Computed values

We ran DFT (r2SCAN) on scandium nitride (Fm-3m, No. 225) (sheared along [1-10] on (110), cell otherwise free to relax) (remark: past the first instability in r2SCAN) and found that its stiffness of the softest long-wavelength acoustic wave (at 7% shear strain) is 120.3 GPa, its stiffness of the softest long-wavelength acoustic wave (at 14% shear strain) is 79.7 GPa and its stiffness of the softest long-wavelength acoustic wave (at 24.5% shear strain) is 14.9 GPa.
When Ag (Fm-3m) (in tension along [100], other stresses relaxed) is calculated with DFT (r2SCAN) (remark: past the first instability in r2SCAN), the stiffness of the softest long-wavelength acoustic wave (at 12.5% tensile strain) is -3.0 GPa, the stiffness of the softest long-wavelength acoustic wave (at 20% tensile strain) is -10.1 GPa and the stiffness of the softest long-wavelength acoustic wave (at 30% tensile strain) is -13.5 GPa.
We ran DFT (r2SCAN) on molybdenum phosphide (P-6m2, No. 187) (WC-type phase, under pure shear stress on (0001) along [1-100]) and found that its stiffness of the softest long-wavelength acoustic wave (at 17.5% shear strain) is 0.1 GPa.
When zirconium carbide (Fm-3m, No. 225) (sheared along [11-2] on (111), cell otherwise free to relax) is calculated with DFT (r2SCAN) (remark: past the first instability in r2SCAN), the stiffness of the softest long-wavelength acoustic wave (at 17.5% shear strain) is 87.1 GPa, the stiffness of the softest long-wavelength acoustic wave (at 21% shear strain) is 66.5 GPa, the stiffness of the softest long-wavelength acoustic wave (at 24.5% shear strain) is 45.8 GPa and the stiffness of the softest long-wavelength acoustic wave (at 38.5% shear strain) is -23.2 GPa.
We ran DFT (r2SCAN) on titanium aluminide (P4/mmm, No. 123) (L1_0 structure, equibiaxial tension in the (001) plane, stress-free along the normal) (remark: run without spin, though a magnetic state lies lower at the highest stress) and found that its stiffness of the softest long-wavelength acoustic wave (at 4% biaxial strain) is 31.2 GPa and its stiffness of the softest long-wavelength acoustic wave (at 6% biaxial strain) is 24.5 GPa.